When a (100) slab of AgAlO2 [Pna2_1, #33] (8.0 Å slab) is calculated with DFT-PBEsol, the ionization potential (IP) is 5.6 eV. When a free-standing 2D crystal of 4H-AgI (number of layers: 2) is calculated with DFT (r2SCAN), the ionization potential (IP) is 5.9 eV. When a (100) slab of InAl4P4As [Imm2, #44] (7.9 Å slab) is calculated with hybrid DFT (HSE06), the ionization potential (IP) is 5.9 eV. When a (010) slab of KCNSe [P2_1/c, #14] (7.5 Å slab) is calculated with r2SCAN+D3(BJ)-ATM, the ionization potential (IP) is 5.7 eV. When a (001) slab of KInGe2O6 [C2/c, #15] (8.2 Å slab) is calculated with DFT (LDA), the ionization potential (IP) is 5.8 eV. When a free-standing 2D crystal of Mg2Al2S2Se3 [P-3m1, #164] (1L) is calculated with HISS, the ionization potential (IP) is 5.6 eV. When a (010) slab of ordered Mg0.5Zn0.5Te [Pna2_1, #33] (8.9 Å slab) is calculated with DFT (r2SCAN), the ionization potential (IP) is 5.9 eV. We ran DFT-PBEsol on a (10-11) slab of α-quartz GeO2 [P3_121, #152] (13.8 Å slab) and found that its ionization potential (IP) is 7.7 eV. We ran DFT (r2SCAN) on a (010) slab of Pb4SnSe2Te3 [C2/m, #12] (8.9 Å slab) and found that its ionization potential (IP) is 4.8 eV. When a (100) slab of InTaO4 [Cmmm, #65] (16.9 Å slab) is calculated with HISS, the ionization potential (IP) is 8.3 eV. We ran DFT (r2SCAN) on the (010) surface of Ag2ClBr [Fmm2] (11.8 Å film) and found that its ionization potential (IP) is 6.4 eV. When a (010) slab of Cd3STe2 [Imm2, #44] (13.3 Å slab) is calculated with HISS+SOC, the ionization potential (IP) is 6.0 eV.